Calculated properties

crystal & symmetry & system & theory & result \\
\hline
cubic Co3 Ni1 & Pm-3m & double counting: fixed, bands: pbesol, kelvin: 600 & PBEsol+DMFT at 600 K with a fixed double counting, paramagnetic & paramagnetic DMFT band gap 0.0 eV; mass enhancement m*/m from DFT+DMFT 2.34; DMFT Sommerfeld coefficient per mole of formula units 72.9 mJ/(mol K²); largest screened local moment along one axis from paramagnetic DMFT 0.88 μB; maximum instantaneous local moment along a single axis (DMFT) 1.64 μB \\
orthorhombic As2 Ni1 Sc3 & Pnma & - & PBEsol+DMFT at 600 K with a fixed double counting, paramagnetic & paramagnetic DMFT band gap 0.0 eV; mass enhancement m*/m from DFT+DMFT 1.04; DMFT Sommerfeld coefficient per mole of formula units 11.3 mJ/(mol K²); maximum instantaneous local moment along a single axis (DMFT) 0.99 μB; largest screened local moment along one axis from paramagnetic DMFT 0.05 μB \\